Computed values

Calculations on N_O with added H near the a-Al2O3/a-InGaZn4O7 interface (d_int = 6.4 Å (in a-InGaZn4O7, from interface #1)) with DFT-HSE06 (remark: one site in one model; this method missed its lab check) yield an isotropic N-14 hyperfine coupling constant of the atom with the largest spin density, charge state +1 of 30.3 MHz.
Calculations on model 2 of the a-SiO2/a-InGaZnO4 interface with a nearby O vacancy and added N (d_int = 0.5 Å (in a-InGaZnO4, from interface #2)) with DFT-HSE06 (remark: one site in one model; this method missed its lab check) yield an isotropic N-14 hyperfine coupling constant of the atom with the largest spin density, charge state +3 of 29.6 MHz.
With DFT-HSE06, we obtain for an O vacancy–N complex near the amorphous Al2O3/bixbyite In2O3(001) interface (d_int = 1.2 Å (in a-Al2O3, from interface #1)) (remark: one site in one model; this method missed its lab check) an isotropic N-14 hyperfine coupling constant of the atom with the largest spin density, charge state +2 of 35.3 MHz.
Calculations on V_O with added N near the a-Al2O3/a-InGaZnO4 interface (d_int = 0.7 Å (in a-InGaZnO4, from interface #2)) with DFT-HSE06 (remark: one site in one model; this method missed its lab check) yield an isotropic N-14 hyperfine coupling constant of the atom with the largest spin density, charge state 0 of 28.1 MHz.
Calculations on interstitial O near the interface of SiO2 on Si3N4 (2.9 Å into the amorphous Si3N4 from interface 1, bonded to 2 Si at charge +1, bonded to 2 Si at charge -2) with DFT-HSE06 (remark: one site in one model; this method missed its lab check) yield an isotropic N-14 hyperfine coupling constant of the atom with the largest spin density, charge state +1 of 23.8 MHz.
Calculations on a dangling orbital on nitrogen back-bonded to one Al and two Ga atoms close to where Al2O3 meets the Al0.25Ga0.75N(0001) surface (distance from interface 2 1.3 Å, within Al0.25Ga0.75N, (000-1) N-face in contact with Al2O3) with DFT-HSE06 (remark: one site in one model; this method missed its lab check) yield an isotropic N-14 hyperfine coupling constant of the atom with the largest spin density, charge state 0 of 30.6 MHz.
Calculations on V_O with added N near the a-Al2O3/a-InGa3Zn2O8 interface (d_int = 1.2 Å (in a-Al2O3, from interface #1)) with DFT-HSE06 (remark: one site in one model; this method missed its lab check) yield an isotropic N-14 hyperfine coupling constant of the atom with the largest spin density, charge state +2 of 31.8 MHz.
With DFT-HSE06, we obtain for an O vacancy with added N near the interface of orthorhombic Hf0.5Zr0.5O2(100) on amorphous SiO2 (0.3 Å into the orthorhombic Hf0.5Zr0.5O2 from interface 1) (remark: one site in one model; this method missed its lab check) an isotropic N-14 hyperfine coupling constant of the atom with the largest spin density, charge state +3 of 17.7 MHz.
With DFT-HSE06, we obtain for interstitial H near the interface of Si3N4 on the polar faces of GaN (in a-Si3N4, 0.9 Å from the Si3N4/GaN(000-1) interface (N face, interface 2), bound to 1 N for q = +1 and 1 Si for q = -1) (remark: one site in one model; this method missed its lab check) an isotropic N-14 hyperfine coupling constant of the atom with the largest spin density, charge state 0 of 36.7 MHz.
Calculations on V_O with added N near the a-HfO2/a-InGa3Zn2O8 interface (d_int = 5.8 Å (in a-HfO2, from interface #1)) with DFT-HSE06 (remark: one site in one model; this method missed its lab check) yield an isotropic N-14 hyperfine coupling constant of the atom with the largest spin density, charge state +4 of 34.0 MHz.
With DFT-HSE06, we obtain for an O vacancy with added NH near the interface of amorphous HfO2 on amorphous In2O3 (2.0 Å into the amorphous HfO2 from interface 1) (remark: one site in one model; the passivant doesn't stay bonded at the defect; this method missed its lab check) an isotropic N-14 hyperfine coupling constant of the atom with the largest spin density, charge state +1 of 23.1 MHz.